Simulation summary

Compound & Space group & Case & Functional & Remark & Result \\
\hline
PbPr₂Se₄ & I4̄2d & - & r2SCAN+rVV10 & 4f levels left out & calculated energy band gap 1.99 eV \\
Pu₂Rh₂Bi & P4/mbm & - & r2SCAN+rVV10 & - & calculated energy band gap 0.00 eV \\
Ni₈Si & I4/mmm & (301) surface & PBEsol & - & specific surface energy 2.24 J/m^2 \\
Hf2Pb & P63/mmc & - & r²SCAN & - & volume per atom 22.2 Å³/atom \\
Pb16Zn4Ti4Nb7AsO48 & Cm & (010) surface & r²SCAN & perhaps lowered by a distortion & specific surface energy 1.01 J/m^2 \\
LaBiO₃ & R3c & - & r2SCAN, for one domain at 0 K & - & magnitude of d33 along [001] 4.5 pC/N \\
LaOs₂Si₂ & I4/mmm & - & r²SCAN & - & elongation ratio of the Wulff shape 1; flatness of the equilibrium crystal habit 1.527; percentage of total facet area from the dominant form in the equilibrium morphology 28 %; average surface energy of the equilibrium crystal shape 1.90 J/m^2; formation energy at a particle size of 5 nm -0.487 eV atom⁻¹; sphericity Ψ of the equilibrium particle shape 0.94 \\
Fe₄Ni₁₅As & P4/mmm & (001) surface & r²SCAN & - & r²SCAN adsorption energy of H₂O -0.72 eV \\